Simulation summary

## m-ZrO2, Y-Ti pair (Y(Zr)–Ti(Zr)), in its lowest form at each charge
DFT-HSE06 results
remark: the pair may not be bound; the supercell may bias an open shell's anisotropy; not checked against measurements
change in formation energy per unit tensile biaxial strain in the (001) plane for charge state -2 with the Fermi level at the valence band maximum: -142 meV/%
dE_f/dε (uniaxial stress ∥ [100], tensile ε > 0, q = -2, E_F = E_VBM): -93 meV/%

## amorphous InGaZnO4 (cooled at 270 K/ps), Zn atom (neighbours O at 1.93, 1.94 and 2.01 Å; nearest metal Ga at 2.71 Å; 2.25 Å from the defect) at an O vacancy holding one H (charge 0; as H on metal; the missing O was bonded to 1 In, 1 Ga and 1 Zn; nearest metals Ga at 1.3 Å, Zn at 2.2 Å, In at 2.3 Å, In at 3.1 Å and Ga at 3.5 Å)
LAK on r²SCAN geometries results
remark: a learned potential made the glass; it may ionize in a larger cell; this form is never the stable one in HSE06
local s spin magnetization inside the PAW sphere: 0.025 electrons
n_p↑ − n_p↓ within the atomic PAW sphere: 0.037 electrons
spin-up minus spin-down d occupation in the atom's PAW sphere: 0.019 electrons